compound; space group; theory; result
Cs3H2I3; P-1; r²SCAN+rVV10 shifted to the HSE06 gap; "n(589 nm) at 30° from the a axis 1.80; index of refraction at 589 nm for light polarized 36° from the c-axis 1.81; n(589 nm) at 49° from the b axis 1.83"
Sb₂TeSe₂; Pnma, orthorhombic; r²SCAN+rVV10 shifted to the HSE06 gap; "n_a(589 nm) 4.47; refractive index n_b at 589 nm 2.93; n_c(589 nm) 4.51"
Ga₂Mg₂CaN₄; Cm, monoclinic; r²SCAN shifted to the HSE06 gap; "index of refraction at 589 nm for light polarized 22° from the c-axis 2.32; refractive index n_b at 589 nm 2.34; n(589 nm) at 64° from the a axis 2.39"
ZnCuF₄; C2/c, monoclinic; r²SCAN shifted to the HSE06 gap; "refractive index n_b at 589 nm 1.50; index of refraction at 589 nm for light polarized perpendicular to the ab-plane 1.54; n_a(589 nm) 1.56"
GePN₃; P2₁, monoclinic; r²SCAN shifted to the HSE06 gap; "n_a(589 nm) 2.02; refractive index n_b at 589 nm 2.03; index of refraction at 589 nm for light polarized perpendicular to the ab-plane 2.13"
Lu(OH)2Br; P21/m; r²SCAN+rVV10 shifted to the HSE06 gap; "index of refraction at 589 nm approximately perpendicular to the bc-plane 1.88; refractive index n_b at 589 nm 1.96; index of refraction at 589 nm for light polarized 6° from the c-axis 1.98"
MgAg₂F₄; Cmmm, orthorhombic; r²SCAN shifted to the HSE06 gap; "n_a(589 nm) 1.69; refractive index n_b at 589 nm 1.66; n_c(589 nm) 1.71"
MgBi₂F₁₂; P-1, triclinic; r²SCAN+rVV10 shifted to the HSE06 gap; "index of refraction at 589 nm for light polarized 40° from the c-axis 1.61; n(589 nm) at 25° from the b axis 1.62; n(589 nm) at 28° from the a axis 1.64"
Ru₂LaNaO₈; P1, triclinic; r²SCAN shifted to the HSE06 gap; "n(589 nm) at 20° from the b axis 2.50; index of refraction at 589 nm for light polarized 39° from the c-axis 2.56; n(589 nm) at 18° from the a axis 2.68"
Ti₂KCl₇; P2₁/m, monoclinic; r²SCAN+U+rVV10 shifted to the HSE06 gap; "n(589 nm) at 30° from the a axis 1.83; index of refraction at 589 nm for light polarized 31° from the c-axis 1.95; refractive index n_b at 589 nm 1.97"
MgPa₂Ca₃P₆; C2/m, monoclinic; r²SCAN shifted to the HSE06 gap; "index of refraction at 589 nm for light polarized perpendicular to the ab-plane 3.94; refractive index n_b at 589 nm 4.51; n_a(589 nm) 4.64"
At₂Br; C2, monoclinic; r²SCAN+rVV10 shifted to the HSE06 gap; "n(589 nm) at 3° from the a axis 2.57; refractive index n_b at 589 nm 4.31; refractive index at 589 nm approximately along c* 6.29"
AlSr₃K₃P₄; P6₃mc, hexagonal; r²SCAN+rVV10 shifted to the HSE06 gap; "refractive index for 589 nm light polarised normal to the c axis 2.92; n_c(589 nm) 2.84"
UScMg₂N₄; P2/m, monoclinic; r²SCAN shifted to the HSE06 gap; "index of refraction at 589 nm approximately perpendicular to the bc-plane 2.45; refractive index n_b at 589 nm 2.69; index of refraction at 589 nm for light polarized 10° from the c-axis 2.77"
CrFeTl₂F₆; I4/mmm, tetragonal; r²SCAN+U shifted to the HSE06 gap; "refractive index for 589 nm light polarised normal to the c axis 1.84; n_c(589 nm) 1.85"
Nd₄S₃Br₆; C2/c, monoclinic; r²SCAN+rVV10 shifted to the HSE06 gap; "refractive index n_b at 589 nm 2.27; n_a(589 nm) 2.32; index of refraction at 589 nm for light polarized perpendicular to the ab-plane 2.36"